Task: estimate the r²SCAN result for tetragonal CuBe2GaTe4 (I-42m).
Answer: total magnetic moment per atom 0.00 Bohr magnetons per atom

Q: What does r²SCAN give for trigonal LiSrVF6 (P-31c) (remark: the magnetic order is undecided)?
A: The total magnetic moment per atom is 0.22 Bohr magnetons per atom.

Q: What does HSE give for orthorhombic Na2CuP (Cmcm)?
A: The total magnetic moment per atom is 0.00 Bohr magnetons per atom.

Task: estimate the r²SCAN result for tetragonal CaGaAlSe4 (I-4).
Answer: total magnetic moment per atom 0.00 Bohr magnetons per atom

Task: estimate the r2SCAN+rVV10 result for Ag2TcCl6 (R-3).
Answer: total magnetic moment per atom 0.00 Bohr magnetons per atom

Q: What does r²SCAN give for tetragonal Fe4Al3Si (P4/mmm)?
A: The total magnetic moment per atom is 0.00 Bohr magnetons per atom.

Q: What does HSE give for monoclinic Ag2ZrTe3 (C2/m)?
A: The total magnetic moment per atom is 0.00 Bohr magnetons per atom.

Q: What does r²SCAN give for orthorhombic Mg4NiIn (Immm)?
A: The total magnetic moment per atom is 0.00 Bohr magnetons per atom.